First-principles data

According to r2SCAN, LaSc2Cu in No. 123 has a σ_abs/V for a small spherical nanoparticle in water at λ = 400–700 nm of 23 μm²/μm³ and a σ_abs/V for a small spherical nanoparticle in water at λ = 700–1350 nm of 4.8 μm²/μm³. At the r2SCAN level, Sr2Pd4BiSb3 in No. 115 shows a reflectivity (450 nm) of 23 %, a reflectivity (550 nm) of 50 %, a reflectivity (633 nm) of 64 % and a reflectivity (650 nm) of 66 %. At the r²SCAN shifted to the HSE06 gap level, Bi6MoO12 in No. 148 shows a zero-frequency electronic refractive index of 2.51, an ε_inf of 6.30, an index of refraction at 589 nm of 2.70, a Δn (long-wavelength limit) of 0.055, a double refraction for 589 nm light of 0.110 and an Abbe number V_d of 8.9. At the r²SCAN+U level, RbV2MoO8 in No. 2 shows an average on-site plus induced spin moment μ_s per Mo of 1 μB.